Simulation summary

ordered AgGe0.5Si0.5Te2 [Fmm2, #42], gold substituting for germanium, 1 in 4; HSE06 (remark: doubtful: it includes the strain energy of another functional's geometry); ΔE_sub: -0.03 eV
AlAu6Ag2 [Immm, #71]; EAM (force field); elastic-constant Debye temperature TD: 183.2 K
Ni2La3Si3 [Cmcm, #63], (010) surface, 10.9 Å film; r2SCAN; surface formation energy: 0.91 J/m²
ordered Rb0.2Na0.8I [C2/m, #12]; r²SCAN+D3(BJ)-ATM; hole eff. mass (directional harmonic avg.): 0.957 m_0
ThCo2P2 [P4/nmm], Bi substituting for P (4-fold site), 1 in 12; r2SCAN; near-Fermi-level density of states (DOS, window half-width ≈ 0.4 eV): 0.371 states/eV per atom; spin polarization near EF: 4.65 %; total spin magnetic moment of the cell: 4.218 μ_B; highest spin moment of any atom: 1.003 μ_B
In5S7 [C2/m], (110) surface, 7.2 Å film; r²SCAN+SOC; ionization potential (IP): 5.25 eV
CuPt [Pmc21, #26], palladium substituting for platinum (next to 9 Cu and 3 Pt), 1 in 12; r2SCAN; near-Fermi-level density of states (DOS, window half-width ≈ 0.4 eV): 0.658 states/eV per atom
Zn3Zr2 [Cmcm, #63], (001) surface, 6.3 Å film; r²SCAN+SOC; work function: 4.14 eV
Ga3NPAs [Imm2, #44], (010) surface, 3.7 Å film; HSE06; mean nearest-neighbour (NN) spacing: 2.102 angstrom; extent of the slab's atomic coordinates along the surface normal: 4.629 angstrom; closest atom–atom distance: 1.843 angstrom
ordered MnAl0.75Ga0.25Ge [I4mm, #107]; r2SCAN; near-Fermi-level density of states (DOS, window half-width ≈ 0.4 eV): 0.360 states/eV per atom; spin polarization near EF: 31.72 %; Voigt–Reuss–Hill shear modulus: 71.52 GPa; polycrystalline Young's modulus (Hill): 174.8 GPa; highest spin moment of any atom: 2.630 μ_B; alloy formation enthalpy from the P4/nmm parent compounds MnGaGe and MnAlGe: 4.469 meV per atom
tetradymite-type Sb2SeTe2 [R-3m, #166], molybdenum substituting for antimony, 1 in 14; r²SCAN+rVV10; total spin magnetic moment of the cell: 3 μ_B; highest spin moment of any atom: 2.235 μ_B
ordered Ta0.5Nb2.5W [I4/mmm, #139], (100) surface, 11.4 Å film; PBEsol; work function: 4.63 eV
serrabrancaite (H2MnPO5), sulfur substituting for oxygen (next to 1 P), 1 in 20; r2SCAN (remark: not the ground state); computed largest energy gap near the Fermi level: 1.188 eV; computed gap between the highest occupied and lowest unoccupied levels: 1.188 eV
ordered InP0.5As0.5 [I212121, #24], mercury substituting for indium (site 2 of 3), 1 in 16; PBEsol (remark: doubtful); total spin magnetic moment of the cell: 0.169 μ_B; highest spin moment of any atom: 0.031 μ_B
Sn2InPd3 [Cmcm, #63]; PBEsol (remark: without LO-TO splitting); top zone-centre optical mode: 225 cm⁻¹
RbZnP [P-6m2]; MACE-MPA-0 (machine-learned potential); stiffness matrix element C44: 14.55 GPa; VRH Poisson's ratio: 0.248; polycrystalline longitudinal elastic wave velocity vl: 4.205 km s⁻¹; transverse wave speed cT in a polycrystalline solid: 2.434 km s⁻¹; elastic-constant Debye temperature TD: 267.2 K